Simulation summary

clean RuAl(110) slab, surface Ru atom (bonded to 6 Al and 4 Ru, and to S of the adsorbate; 0.2 Å above the adsorbate-free surface's top heavy atom) beside intact adsorbed thiophene, coverage 1.00 per nm² by r2SCAN ΔSCF on r2SCAN+rVV10 geometries (remark: its lab check passed, but had no case like this; at best metastable, as a reacted form is lower) => core-level Ru 3d5/2 binding-energy shift (relative to the substrate's own line) 0.23 eV, initial-state part of the Ru 3d5/2 shift (relative to the substrate's own line) 0.26 eV, final-state (screening) part of the Ru 3d5/2 shift (relative to the substrate's own line) -0.03 eV